Simulation summary

InGaZnO₄ in a low-density amorphous state at 5.53 g/cm³, O atom (bonded to 1 In and 2 Zn; 3.50 Å from the defect) at an O vacancy holding one H (charge -1; as H on metal; the missing O was bonded to 2 In and 1 Ga; nearest metals In at 1.4 Å, In at 2.1 Å, Ga at 2.7 Å, Ga at 3.2 Å and Zn at 3.2 Å) by DFT-r2SCAN (remark: not checked against measurements; a learned potential made the glass; it may ionize in a larger cell; metals trap two of the electrons, and in HSE06 such forms are almost never as stable as charge +1; without the cell's charged background, about 0.2 eV higher per unit of positive charge; with the core hole its sign may differ) → initial-state oxygen 1s core-electron binding energy minus its mean value in the film without defects 0.10 eV, defect-induced initial-state shift in the O 1s binding energy of the same atom 0.05 eV